We ran r2SCAN+rVV10 on atomic cobalt at the coherent boundary between (111)-oriented Cu and two-layer h-BN (A = 0.66 nm² per solute, coincidence lattice of 1:1 surface meshes, azimuthal rotation 0°, BN strained by 0.7% and 0.7%) (remark: the same calculation in r2SCAN missed its lab check; an idealized interface, with no sites tried inside the BN; includes a transfer of charge that parted faces wouldn't have) and found that its Rice-Wang change in the work of separation per solute atom (negative if embrittling) (solute on the BN fracture surface) is 3.61 eV and its change in the work of separation per area (solute on the BN fracture surface) is 0.88 J/m².
We ran r2SCAN on Mn at the Rh(111)/TaN(0001) coincidence interface with N-terminated WC-type TaN (A = 1.00 nm² per solute, coincidence lattice of 16:13 surface meshes, azimuthal rotation 13.9°, TaN strained by 1.5% and 1.5%) (remark: this method missed its lab check; an idealized interface, with no sites tried inside the TaN; the host has moments that may be an artifact; the fracture surfaces are metastable) and found that its Rice-Wang change in the work of separation per solute atom (negative if embrittling) (solute on the TaN fracture surface) is 0.04 eV and its change in the work of separation per area (solute on the TaN fracture surface) is 0.01 J/m².
We ran PBEsol on fcc Cu Σ3(112)[1-10] symmetrical tilt grain boundary with Hf solute (0.63 nm² per solute atom) (remark: only its sign in r2SCAN was checked against measurements) and found that its Rice-Wang change in the work of separation per solute atom (negative if embrittling) (solute at its most stable site on either fracture surface) is 0.29 eV.
We ran r2SCAN+rVV10 on C at the coincidence interface between Mo(110) and bilayer graphene (1.12 nm² per solute atom, 16:22 coincidence of surface unit cells, 6.2° in-plane rotation, strain in graphene of -0.1% and -2.6%) (remark: the same calculation in r2SCAN missed its lab check; an idealized interface, with no sites tried inside the graphene; may not be fully relaxed) and found that its Rice-Wang change in the work of separation per solute atom (negative if embrittling) (solute on the Mo fracture surface) is 0.11 eV and its change in the work of separation per area (solute on the Mo fracture surface) is 0.02 J/m².
When Nb at the (11-23)[1-100] symmetric tilt grain boundary of hcp Ru (0.83 nm² per solute atom) is calculated with PBEsol (remark: only its sign in r2SCAN was checked against measurements), the Rice-Wang change in the work of separation per solute atom (negative if embrittling) (solute left where the cleavage finds it) is 0.20 eV.
We ran r2SCAN on an Mo-site S substitution at the coincidence interface joining tetragonal MoSi₂(110) to Ru(0001) (one solute per 1.24 nm² of interface, lattice-matched at 7:19 surface cells with a 4.2° twist, mismatch strain of 1.6% and 1.3% taken up by Ru) (remark: this method missed its lab check; an idealized interface, with no sites tried inside the Ru; the conductor would break within itself first) and found that its Rice-Wang change in the work of separation per solute atom (negative if embrittling) (solute on the MoSi2 fracture surface) is -3.22 eV and its change in the work of separation per area (solute on the MoSi2 fracture surface) is -0.42 J/m².
We ran RPBE on interstitial C at the coincidence interface of C54 TiSi2(001) with bcc Ta(110) (one solute atom per 1.18 nm², matched at 6:15 surface cells, rotated by 10.7°, Ta strained by 1.6% and 0.2%, with a the shortest axis and c the longest) (remark: the same calculation in r2SCAN missed its lab check; an idealized interface, with no sites tried inside the Ta; on the faces it's nearly two separate defects; the conductor would break within itself first) and found that its Rice-Wang change in the work of separation per solute atom (negative if embrittling) (solute on the TiSi2 fracture surface) is 0.84 eV.
We ran r2SCAN on Zn on a Ni site at the Σ9 (221)[1-10] symmetric tilt grain boundary of CsCl-structured NiAl (0.74 nm² per solute atom) (remark: not checked against measurements; the cut leaves faces that lie above the crystal's plain ones) and found that its Rice-Wang change in the work of separation per solute atom (negative if embrittling) (solute at its most stable site on either fracture surface) is -0.86 eV, its change in the work of separation per area (solute at its most stable site on either fracture surface) is -0.19 J/m² and its free-surface segregation energy from a substitutional site in bulk NiAl (negative if bound) (solute at its most stable site on either fracture surface) is -1.67 eV.
When O at the Σ19 (116)[1-10] symmetric tilt grain boundary in bcc W (one solute atom per 0.62 nm²) is calculated with r2SCAN (remark: only its sign was checked against measurements; the host has moments that may be an artifact), the Rice-Wang change in the work of separation per solute atom (negative if embrittling) (solute at its most stable site on either fracture surface) is -1.67 eV and the change in the work of separation per area (solute at its most stable site on either fracture surface) is -0.43 J/m².
When P occupying Sc sites at the coincidence-lattice interface of Al₃Sc(111) against Ta-terminated TaN(0001) (WC structure) (A = 0.87 nm² per solute, coincidence lattice of 1:4 surface meshes, azimuthal rotation 0°, TaN strained by -1.6% and -1.6%) is calculated with RPBE (remark: the same calculation in r2SCAN missed its lab check; an idealized interface, with no sites tried inside the TaN; the conductor would break within itself first), the Rice-Wang change in the work of separation per solute atom (negative if embrittling) (solute on the Al3Sc fracture surface) is 0.22 eV.
We ran PBEsol on Ag at the coincidence interface of Ir(111) with O-terminated α-quartz SiO2(0001) (one solute atom per 0.83 nm², matched at 13:4 surface cells, rotated by 13.9°, SiO2 strained by -0.4% and -0.4%) (remark: the same calculation in r2SCAN missed its lab check; an idealized interface, with no sites tried inside the SiO2; the partner has distorted; the fracture surfaces are metastable; the bare oxygen-rich face may have a lower form) and found that its Rice-Wang change in the work of separation per solute atom (negative if embrittling) (solute on the Ir fracture surface) is 0.30 eV.
We ran RPBE on Cu at the fcc Ir Σ9 (114)[1-10] symmetric tilt GB (1.25 nm² per solute atom) (remark: only its sign in r2SCAN was checked against measurements; the parted cell's thin grains changed as it relaxed) and found that its Rice-Wang change in the work of separation per solute atom (negative if embrittling) (solute left where the cleavage finds it) is -0.35 eV.
We ran rev-vdW-DF2 on Ru substituting for Al at the coincidence interface of Al-terminated θ-CuAl2(001) with two sheets of graphene (1.08 nm² per solute atom, 3:20 coincidence of surface unit cells, 15° in-plane rotation, strain in graphene of 3.5% and -0.4%) (remark: the same calculation in r2SCAN missed its lab check; an idealized interface, with no sites tried inside the graphene) and found that its Rice-Wang change in the work of separation per solute atom (negative if embrittling) (solute on the CuAl2 fracture surface) is -0.08 eV.
When Rh at the coincidence interface of Cu(111) with Ru(0001) (one solute atom per 0.72 nm², matched at 13:12 surface cells, rotated by 16.1°, Ru strained by -2.7% and -2.7%) is calculated with PBEsol (remark: the same calculation in r2SCAN missed its lab check; an idealized interface, with no sites tried inside the Ru; the conductor would break within itself first), the Rice-Wang change in the work of separation per solute atom (negative if embrittling) (solute on the Cu fracture surface) is 0.22 eV.
We ran r2SCAN on Cl-on-Si substitution at the tetragonal-MoSi₂(110)/TiN(001) coincidence interface (A = 1.06 nm² per solute, coincidence lattice of 6:12 surface meshes, azimuthal rotation 1.7°, TiN strained by 2.7% and -3.8%) (remark: this method missed its lab check; an idealized interface, with no sites tried inside the TiN) and found that its Rice-Wang change in the work of separation per solute atom (negative if embrittling) (solute on the TiN fracture surface) is -2.60 eV and its change in the work of separation per area (solute on the TiN fracture surface) is -0.39 J/m².
When Be in bcc Mo at the Σ = 3 symmetric tilt boundary, GB plane (112), rotation axis [1-10] (0.73 nm² per solute atom) is calculated with PBEsol (remark: only its sign in r2SCAN was checked against measurements), the Rice-Wang change in the work of separation per solute atom (negative if embrittling) (solute left where the cleavage finds it) is -0.76 eV.
When Al substituting for Ni at the coincidence interface of Si-terminated NiSi₂(111) with Ti-terminated TiN(111) (A = 0.88 nm² per solute, coincidence lattice of 7:12 surface meshes, azimuthal rotation 10.9°, TiN strained by -2.8% and -2.8%) is calculated with PBEsol (remark: the same calculation in r2SCAN missed its lab check; an idealized interface, with no sites tried inside the TiN; the conductor would break within itself first), the Rice-Wang change in the work of separation per solute atom (negative if embrittling) (solute on the TiN fracture surface) is 0.65 eV.
When Cu in place of Si at the Σ = 5 (210) symmetric tilt grain boundary (tilt axis [001]) in fluorite NiSi₂ (1.30 nm² per solute atom) is calculated with RPBE (remark: not checked against measurements; the fracture surfaces are metastable; a lower, rearranged form isn't counted; the cut leaves faces that lie above the crystal's plain ones), the Rice-Wang change in the work of separation per solute atom (negative if embrittling) (solute at its most stable site on either fracture surface) is 0.29 eV.
When ruthenium substituting for nickel at the coincidence interface of NiAl(110) with N-terminated wurtzite-type AlN(000-1) (A = 0.93 nm² per solute, coincidence lattice of 8:11 surface meshes, azimuthal rotation 12.4°, AlN strained by 3.7% and -2.7%) is calculated with RPBE (remark: the same calculation in r2SCAN missed its lab check; an idealized interface, with no sites tried inside the AlN; the conductor would break within itself first), the Rice-Wang change in the work of separation per solute atom (negative if embrittling) (solute on the NiAl fracture surface) is 0.25 eV.
We ran RPBE on Co→Al substitution (Co in place of Al) at the Σ3 (112)[1-10] symmetric tilt GB in CsCl-structure RhAl (0.87 nm² per solute atom) (remark: not checked against measurements) and found that its Rice-Wang change in the work of separation per solute atom (negative if embrittling) (solute at its most stable site on either fracture surface) is 0.34 eV.
When Zr at the Σ5 (210)[001] symmetric tilt grain boundary in fcc Rh (one solute atom per 0.81 nm²) is calculated with PBEsol (remark: only its sign in r2SCAN was checked against measurements), the Rice-Wang change in the work of separation per solute atom (negative if embrittling) (solute at its most stable site on either fracture surface) is 0.02 eV.
We ran r2SCAN on Ta substituting for Ru at the Σ3 (111)[1-10] symmetric tilt grain boundary in CsCl-type RuAl (one solute atom per 0.62 nm²) (remark: not checked against measurements; the fracture surfaces are metastable) and found that its Rice-Wang change in the work of separation per solute atom (negative if embrittling) (solute left where the cleavage finds it) is -0.18 eV, its change in the work of separation per area (solute left where the cleavage finds it) is -0.05 J/m² and its free-surface segregation energy from a substitutional site in bulk RuAl (negative if bound) (solute left where the cleavage finds it) is -0.62 eV.
When Al substituting for Si at the coincidence interface of tetragonal MoSi2(110) with Ta-terminated WC-type TaN(0001) (one solute atom per 0.71 nm², matched at 4:9 surface cells, rotated by 0.1°, TaN strained by 2.8% and 2.5%) is calculated with r2SCAN (remark: this method missed its lab check; an idealized interface, with no sites tried inside the TaN; the host has moments that may be an artifact; the conductor would break within itself first), the Rice-Wang change in the work of separation per solute atom (negative if embrittling) (solute on the TaN fracture surface) is 0.79 eV and the change in the work of separation per area (solute on the TaN fracture surface) is 0.18 J/m².
We ran r2SCAN on Ag(H) Σ11 (113)/[1-10] symmetric tilt grain boundary, fcc Ag host with H at the boundary (0.70 nm² per solute atom) (remark: only its sign was checked against measurements) and found that its Rice-Wang change in the work of separation per solute atom (negative if embrittling) (solute at its most stable site on either fracture surface) is -0.49 eV and its change in the work of separation per area (solute at its most stable site on either fracture surface) is -0.11 J/m².
When Ta at the coincidence interface of Rh(111) with two sheets of graphene (one solute atom per 0.81 nm², matched at 13:16 surface cells, rotated by 13.9°, graphene strained by -1.6% and -1.6%) is calculated with r2SCAN+rVV10 (remark: the same calculation in r2SCAN missed its lab check; an idealized interface, with no sites tried inside the graphene; the host has moments that may be an artifact), the Rice-Wang change in the work of separation per solute atom (negative if embrittling) (solute on the Rh fracture surface) is 0.05 eV and the change in the work of separation per area (solute on the Rh fracture surface) is 0.01 J/m².
We ran PBEsol on Si at the coincidence interface of Rh(111) with TiN(001) (one solute atom per 1.00 nm², matched at 16:11 surface cells, rotated by 4.3°, TiN strained by 2.4% and -0.8%) (remark: the same calculation in r2SCAN missed its lab check; an idealized interface, with no sites tried inside the TiN) and found that its Rice-Wang change in the work of separation per solute atom (negative if embrittling) (solute on the Rh fracture surface) is -0.30 eV.
When Ar at the coincidence heterointerface formed by Ta-terminated trigonal Ta₂N(0001) and Cu(111) (A = 0.72 nm² per solute, coincidence lattice of 13:9 surface meshes, azimuthal rotation 13.9°, Ta₂N strained by -1.2% and -1.2%) is calculated with RPBE (remark: the same calculation in r2SCAN missed its lab check; an idealized interface, with no sites tried inside the Ta2N; the conductor would break within itself first), the Rice-Wang change in the work of separation per solute atom (negative if embrittling) (solute on the Ta2N fracture surface) is -5.25 eV.
When C_Si at the coincidence-site-lattice interface between Si-terminated NiSi₂(111) and O-terminated α-quartz SiO₂(0001) (A = 0.88 nm² per solute, coincidence lattice of 7:4 surface meshes, azimuthal rotation 19.1°, SiO₂ strained by 2.4% and 2.4%) is calculated with PBEsol (remark: the same calculation in r2SCAN missed its lab check; an idealized interface, with no sites tried inside the SiO2; the partner has distorted; may depend strongly on the coverage; the conductor would break within itself first; the bare oxygen-rich face may have a lower form), the Rice-Wang change in the work of separation per solute atom (negative if embrittling) (solute on the NiSi2 fracture surface) is -0.12 eV.
When Ag at the Ru(0001)/O-terminated α-quartz SiO₂(0001) coincidence interface (A = 0.82 nm² per solute, coincidence lattice of 13:4 surface meshes, azimuthal rotation 13.9°, SiO₂ strained by -0.9% and -0.9%) is calculated with RPBE (remark: the same calculation in r2SCAN missed its lab check; an idealized interface, with no sites tried inside the SiO2; the fracture surfaces are metastable; the bare oxygen-rich face may have a lower form), the Rice-Wang change in the work of separation per solute atom (negative if embrittling) (solute on the Ru fracture surface) is -0.57 eV.
We ran PBEsol on Zr substitution for Cu at the (112)[1-10] symmetric tilt GB in CuAl₂ (θ phase) (0.83 nm² per solute atom) (remark: not checked against measurements; may depend strongly on the coverage; the fracture surfaces are metastable) and found that its Rice-Wang change in the work of separation per solute atom (negative if embrittling) (solute left where the cleavage finds it) is 0.18 eV.
When Ag at the coincidence interface of Cu(111) with W(110) (one solute atom per 1.11 nm², matched at 10:8 surface cells, rotated by 5.3°, W strained by -0.3% and -2.3%) is calculated with PBEsol (remark: the same calculation in r2SCAN missed its lab check; an idealized interface, with no sites tried inside the W; the conductor would break within itself first), the Rice-Wang change in the work of separation per solute atom (negative if embrittling) (solute on the W fracture surface) is -0.46 eV.
When C54 TiSi₂ with Sn substituted on Ti sites at the (113) twin boundary (1 solute atom per 0.72 nm², axes chosen with a < b < c) is calculated with RPBE (remark: not checked against measurements; the fracture surfaces are metastable), the Rice-Wang change in the work of separation per solute atom (negative if embrittling) (solute at its most stable site on either fracture surface) is -2.45 eV.